formula; symmetry; case; functional; result
La2Pd3NiGa2; P3m1; Sr substituting for La (14-fold site), 1 in 8; r²SCAN; "a-axis lattice constant 4.358 angstrom; unit-cell parameter c 9.829 angstrom; average of the 14 shortest interatomic distances from the doping site 3.306 angstrom; ΔV_atom/V_atom 0.577 %"
BaGa4O8Sr; P-31m; -; r²SCAN; "a-axis lattice constant 5.382 angstrom; unit-cell parameter c 8.128 angstrom"
C24Mg15Re; Cm; -; r²SCAN; "a-axis lattice constant 10.51 angstrom; lattice parameter b 14.71 angstrom; unit-cell parameter c 8.308 angstrom"
Cu5Si10Ge2P13; Cm; close pair; r²SCAN; "a-axis lattice constant 12.03 angstrom; lattice parameter b 11.23 angstrom; unit-cell parameter c 8.973 angstrom; minimum distance between the two germanium atoms 3.185 angstrom"